Computed values

We ran r2SCAN+rVV10 on Cs$_{3}$AgTe in #194 and found that its magnetization M is 0.00 μ_B/atom.

When LuAgSn in #216 is calculated with DFT (r2SCAN), the magnetization M is 0.00 μ_B/atom.

We ran DFT (r2SCAN) on HgPd2Se3 in P-3m1 and found that its magnetization M is 0.00 μ_B/atom.

When La$_{2}$CeTe$_{2}$Br$_{5}$ in #139 is calculated with r2SCAN+U (remark: the magnetic order is undecided), the magnetization M is 0.10 μ_B/atom.

We ran DFT (r2SCAN) on Ba$_{2}$BeH$_{6}$ in #121 and found that its magnetization M is 0.00 μ_B/atom.

We ran DFT (r2SCAN) on BaCd(CO$_{3}$)$_{2}$ in #176 and found that its magnetization M is 0.00 μ_B/atom.

When Ba$_{3}$CaBi$_{2}$ in #123 is calculated with DFT (r2SCAN), the magnetization M is 0.00 μ_B/atom.

We ran DFT (PBEsol) on ThIn in #198 and found that its magnetization M is 0.00 μ_B/atom.

We ran DFT (r2SCAN) on V$_{2}$MoRe in #225 and found that its magnetization M is 0.00 μ_B/atom.

We ran r2SCAN+rVV10 on TlTaN$_{2}$Br$_{6}$ in #8 and found that its magnetization M is 0.00 μ_B/atom.

When VCo$_{2}$Zn in #225 is calculated with DFT (PBE), the magnetization M is 0.00 μ_B/atom.

We ran DFT (r2SCAN) on Hf$_{2}$RhCu in #225 and found that its magnetization M is 0.00 μ_B/atom.

When CrOsF8 in C2/m is calculated with r2SCAN+U, the magnetization M is 0.00 μ_B/atom.

We ran DFT (PBE) on Al$_{2}$WO$_{6}$ in #136 and found that its magnetization M is 0.00 μ_B/atom.

When Na$_{2}$CoP in #129 is calculated with DFT (r2SCAN), the magnetization M is 0.00 μ_B/atom.

When Cu$_{3}$W$_{2}$Cl$_{9}$ in #1 is calculated with r2SCAN+rVV10, the magnetization M is 0.00 μ_B/atom.

When Rb$_{2}$TlScBr$_{6}$ in #225 is calculated with r2SCAN+rVV10, the magnetization M is 0.00 μ_B/atom.

We ran r2SCAN+rVV10 on MnBi2 in I4/mcm (remark: the magnetic order is undecided) and found that its magnetization M is 0.00 μ_B/atom.

We ran r2SCAN+U on MnMoCl$_{6}$ in #1 (remark: the magnetic order is undecided) and found that its magnetization M is 0.88 μ_B/atom.

We ran r2SCANh on Na$_{3}$GaGeO$_{5}$ in #19 and found that its magnetization M is 0.00 μ_B/atom.

When TlAg$_{2}$BaTe$_{4}$ in #107 is calculated with r2SCAN+rVV10, the magnetization M is 0.00 μ_B/atom.

When Ta$_{2}$RuOsP$_{2}$ in #26 is calculated with DFT (r2SCAN), the magnetization M is 0.00 μ_B/atom.

We ran DFT (PBEsol) on CaNi$_{2}$Ge$_{2}$ in #139 and found that its magnetization M is 0.00 μ_B/atom.

When VSiP in P4/nmm is calculated with DFT (r2SCAN), the magnetization M is 0.00 μ_B/atom.

We ran r2SCAN+rVV10 on NaPtSb in P63/mmc and found that its magnetization M is 0.00 μ_B/atom.

We ran r2SCAN+rVV10 on Li$_{2}$Mn$_{3}$Te$_{4}$ in #121 and found that its magnetization M is 0.00 μ_B/atom.

We ran r2SCANh on LaYS3 in Pnma and found that its magnetization M is 0.00 μ_B/atom.

When copper thiophosphate in #215 is calculated with HSEsol, the magnetization M is 0.00 μ_B/atom.

We ran HSEsol on K$_{7}$TaAs$_{4}$ in #31 and found that its magnetization M is 0.00 μ_B/atom.

When FeThI$_{4}$Cl$_{2}$ in #15 is calculated with r2SCAN+U (remark: the magnetic order is undecided), the magnetization M is 0.00 μ_B/atom.

We ran DFT (r2SCAN) on Sc$_{2}$ZrOs$_{2}$Cd in #123 and found that its magnetization M is 0.00 μ_B/atom.

We ran DFT (PBEsol) on Ni2TiSn in Fm-3m and found that its magnetization M is 0.00 μ_B/atom.